We ran MACE-MPA-0 (machine-learned potential) on Pb2SnS2Te (space group P-3m1) and found that its bulk modulus is 45 GPa.
We ran PET-OMAD-S (machine-learned potential) on Ti6AuPd (space group Pm-3) and found that its bulk modulus is 134 GPa.
We ran GGA-PBEsol on Mg$_4$ZnCdO$_6$ (space group C2/m) and found that its bulk modulus is 157 GPa.
When La$_2$S$_2$HF (space group P$\bar{6}$m2) is calculated with GGA-PBEsol, the bulk modulus is 91 GPa.
When Co$_2$NiCu$_3$Zn$_3$Al$_3$ (space group Cmm2) is calculated with SevenNet-0 (machine-learned potential), the bulk modulus is 129 GPa.
We ran GGA-PBEsol on Cd$_7$HgS$_8$ (space group P3m1) and found that its bulk modulus is 61 GPa.
We ran SevenNet-l3i5 (machine-learned potential) on CsKPt$_3$Se$_4$ (space group Fmm2) and found that its bulk modulus is 16 GPa.
We ran SevenNet-l3i5 (machine-learned potential) on Co2CdGe2 (space group P-3m1) and found that its bulk modulus is 122 GPa.